An In atom (neighbours O at 2.03, 2.06, 2.16, 2.22 and 2.25 Å; nearest metal Ga at 3.04 Å; 7.1 Å from the defect) at an O vacancy holding one H (charge 0; as H on metal; the missing O was bonded to 2 In and 2 Ga; nearest metals Ga at 1.7 Å, Ga at 2.3 Å, In at 2.4 Å, In at 2.6 Å and Ga at 3.6 Å) in non-crystalline In-Ga oxide of metal composition In:Ga = 1:2 was studied in LAK on r2SCAN geometries (remark: not checked against measurements; a learned potential made the glass; it may ionize in a larger cell; the isotropic part lacks core polarization; this form is never the stable one in HSE06), where its isotropic ¹¹⁵In hyperfine coupling equals 120 MHz, its principal ¹¹⁵In hyperfine value (smallest in size) equals 113 MHz, its principal ¹¹⁵In hyperfine value (middle in size) equals 114 MHz and its principal ¹¹⁵In hyperfine value (largest in size) equals 131 MHz.

Within HSE06 on r2SCAN geometries, an In atom (neighbours O at 2.02, 2.08, 2.20 and 2.24 Å; H at 2.28 Å; nearest metal In at 3.03 Å; 2.13 Å from the defect) at an O vacancy holding one H (charge 0; as H on metal; the missing O was bonded to 3 In and 1 Zn; nearest metals In at 2.0 Å, In at 2.1 Å, In at 2.4 Å, Zn at 2.5 Å and Zn at 3.5 Å) in amorphous In-Ga-Zn oxide (In:Ga:Zn = 2:1:1) (remark: not checked against measurements; a learned potential made the glass; it may ionize in a larger cell; this method's Ga and In couplings were 30 to 70% too small in two measured radicals; the isotropic part lacks core polarization; this form is never the stable one in HSE06) is found to have an isotropic ¹¹⁵In hyperfine coupling of 1043 MHz, a principal ¹¹⁵In hyperfine value (smallest in size) of 1000 MHz, a principal ¹¹⁵In hyperfine value (middle in size) of 1007 MHz and a principal ¹¹⁵In hyperfine value (largest in size) of 1120 MHz.

The metal with the most spin at an O vacancy (charge +1) in In-Ga-Zn oxide (amorphous, 10:1:1 metal atomic ratio) was studied in r2SCAN (remark: not checked against measurements; a learned potential made the glass; this method's Ga and In couplings were 30 to 70% too small in two measured radicals; the isotropic part lacks core polarization; such forms are almost never the stable ones; most sites may ionize in a larger cell; some sites ionize in HSE06), where its isotropic ¹¹⁵In hyperfine coupling (mean over 8 sites where that is In) equals 2977 MHz, its isotropic ¹¹⁵In hyperfine coupling (lowest of 8 sites where that is In) equals 1465 MHz, its isotropic ¹¹⁵In hyperfine coupling (highest of 8 sites where that is In) equals 4510 MHz, its scatter (1σ) of the isotropic ¹¹⁵In hyperfine coupling (over 8 sites where that is In) equals 1081 MHz and its isotropic ¹¹⁵In hyperfine coupling (mean over the 4 sites where it's bonded to 4 O) equals 2544 MHz.

Within r2SCAN, the metal with the most spin at an O vacancy holding one H (charge 0; with one electron trapped on metals) in underdense amorphous InGaZnO4 of density 5.24 g/cm³ (remark: not checked against measurements; a learned potential made the glass; this method's Ga and In couplings were 30 to 70% too small in two measured radicals; the isotropic part lacks core polarization; such forms are almost never the stable ones; some sites may ionize in a larger cell; some sites have a separate and much higher structure than the next lower charge's) is found to have an isotropic ¹¹⁵In hyperfine coupling (mean over 16 sites where that is In) of 5145 MHz, an isotropic ¹¹⁵In hyperfine coupling (lowest of 16 sites where that is In) of 2695 MHz, an isotropic ¹¹⁵In hyperfine coupling (highest of 16 sites where that is In) of 7109 MHz, a scatter (1σ) of the isotropic ¹¹⁵In hyperfine coupling (over 16 sites where that is In) of 1482 MHz, an isotropic ¹¹⁵In hyperfine coupling (mean over the 7 sites where it's bonded to 3 O) of 5964 MHz and an isotropic ¹¹⁵In hyperfine coupling (mean over the 9 sites where it's bonded to 4 O) of 4508 MHz.

An In atom (neighbours O at 2.07, 2.15, 2.17 and 2.28 Å; H at 1.80 Å; nearest metal Ga at 2.95 Å; 1.8 Å from the defect) at an O vacancy holding one H (charge 0; as H on metal; the missing O was bonded to 1 In and 2 Ga; nearest metals Ga at 1.7 Å, In at 1.9 Å, Ga at 2.3 Å, Ga at 3.3 Å and In at 3.4 Å) in non-crystalline In-Ga oxide of metal composition In:Ga = 1:5 was studied in r2SCAN (remark: not checked against measurements; a learned potential made the glass; this method's Ga and In couplings were 30 to 70% too small in two measured radicals; the isotropic part lacks core polarization; this form is never the stable one in HSE06), where its isotropic ¹¹⁵In hyperfine coupling equals -364 MHz, its principal ¹¹⁵In hyperfine value (smallest in size) equals -292 MHz, its principal ¹¹⁵In hyperfine value (middle in size) equals -397 MHz and its principal ¹¹⁵In hyperfine value (largest in size) equals -404 MHz.

Within HSE06 on r2SCAN geometries, an In atom (neighbours O at 2.07, 2.08, 2.16, 2.18, 2.51 and 2.60 Å; nearest metal Zn at 3.01 Å; 6.13 Å from the defect) at an O vacancy holding one H (charge 0; as H on metal; the missing O was bonded to 3 In; nearest metals In at 1.9 Å, In at 2.3 Å, In at 2.8 Å, In at 3.1 Å and Ga at 3.1 Å) in In-Ga-Zn oxide (amorphous, 4:1:1 metal atomic ratio) (remark: not checked against measurements; a learned potential made the glass; the structure isn't a minimum in HSE06; this method's Ga and In couplings were 30 to 70% too small in two measured radicals; the isotropic part lacks core polarization; this form is never the stable one in HSE06) is found to have an isotropic ¹¹⁵In hyperfine coupling of 75.9 MHz, a principal ¹¹⁵In hyperfine value (smallest in size) of 73.7 MHz, a principal ¹¹⁵In hyperfine value (middle in size) of 73.9 MHz and a principal ¹¹⁵In hyperfine value (largest in size) of 79.9 MHz.

An In atom (neighbours O at 2.04, 2.05, 2.06 and 2.07 Å; nearest metal Zn at 3.10 Å; 4.34 Å from the defect) at an O vacancy with one H 2.7 Å away (charge 0; as H on metal; the missing O was bonded to 1 In and 3 Zn; the metals nearest to the vacant site are Zn at 1.9 Å, Zn at 2.0 Å, In at 2.2 Å, Zn at 2.2 Å and Zn at 3.1 Å) in In-Ga-Zn oxide (amorphous, 5:1:6 metal atomic ratio) was studied in LAK on r2SCAN geometries (remark: not checked against measurements; a learned potential made the glass; it may ionize in a larger cell; the isotropic part lacks core polarization; this form is never the stable one in HSE06), where its isotropic ¹¹⁵In hyperfine coupling equals 242 MHz, its principal ¹¹⁵In hyperfine value (smallest in size) equals 238 MHz, its principal ¹¹⁵In hyperfine value (middle in size) equals 238 MHz and its principal ¹¹⁵In hyperfine value (largest in size) equals 249 MHz.

Within r2SCAN, an In atom (neighbours O at 2.09, 2.14, 2.15, 2.17 and 2.17 Å; nearest metal Zn at 3.09 Å; 6.31 Å from the defect) at an O vacancy holding one H (charge 0; as H on metal; the missing O was bonded to 1 In and 2 Ga; nearest metals Ga at 1.8 Å, Ga at 2.0 Å, In at 2.5 Å, In at 2.6 Å and Ga at 3.5 Å) in In-Ga-Zn oxide (amorphous, 2:3:1 metal atomic ratio) (remark: not checked against measurements; a learned potential made the glass; it may ionize in a larger cell; this method's Ga and In couplings were 30 to 70% too small in two measured radicals; the isotropic part lacks core polarization; this form is never the stable one in HSE06) is found to have an isotropic ¹¹⁵In hyperfine coupling of 232 MHz, a principal ¹¹⁵In hyperfine value (smallest in size) of 231 MHz, a principal ¹¹⁵In hyperfine value (middle in size) of 232 MHz and a principal ¹¹⁵In hyperfine value (largest in size) of 234 MHz.

Within LAK on r2SCAN geometries, an In atom (neighbours O at 2.05, 2.07, 2.07 and 2.14 Å; nearest metal Zn at 3.00 Å; 3.61 Å from the defect) at an O vacancy holding one H (charge 0; as H on metal; the missing O was bonded to 1 In and 2 Ga; nearest metals Ga at 1.8 Å, Ga at 2.3 Å, Ga at 3.1 Å, In at 3.4 Å and Ga at 3.5 Å) in In-Ga-Zn oxide (amorphous, 1:2:1 metal atomic ratio) (remark: not checked against measurements; a learned potential made the glass; the isotropic part lacks core polarization; this form is never the stable one in HSE06) is found to have an isotropic ¹¹⁵In hyperfine coupling of 31.8 MHz, a principal ¹¹⁵In hyperfine value (smallest in size) of 31.0 MHz, a principal ¹¹⁵In hyperfine value (middle in size) of 31.3 MHz and a principal ¹¹⁵In hyperfine value (largest in size) of 33.0 MHz.